Task: estimate the MACE-MPA-0 (machine-learned potential) result for monoclinic AlCuHg2Te4 (Cm, no. 8).
Answer: shear modulus (Hill average) 15.17 GPa, Young's modulus (Hill average) 40.17 GPa, Poisson's ratio (Hill average) 0.325, longitudinal speed of sound in a polycrystal 3.026 km/s, transverse speed of sound in a polycrystal 1.542 km/s and elastic Debye temperature 161.0 K

Q: What does PET-OMAD-S (machine-learned potential) give for tetragonal C5Si4Ti (I-4, no. 82)?
A: The shear modulus (Hill average) is 107.2 GPa, the Young's modulus (Hill average) is 272.6 GPa, the elastic constant C11 is 315.9 GPa, the elastic constant C12 is 131.1 GPa, the elastic constant C13 is 146.9 GPa and the elastic constant C33 is 305.9 GPa.

Q: What does rigid-ion Morse (force field) give for Sr3Ti2SnO9 (P-3m1)?
A: The shear modulus (Hill average) is 93.83 GPa, the Young's modulus (Hill average) is 236.3 GPa, the elastic constant C11 is 299.1 GPa, the elastic constant C12 is 102.7 GPa, the elastic constant C13 is 89.58 GPa and the elastic constant C33 is 312.2 GPa.

Task: estimate the PET-OMAD-S (machine-learned potential) result for kesterite-type CuLi2PS4.
Answer: shear modulus (Hill average) 18.02 GPa, Young's modulus (Hill average) 47.91 GPa, elastic constant C11 65.25 GPa, elastic constant C12 32.00 GPa, elastic constant C13 42.09 GPa and elastic constant C33 59.16 GPa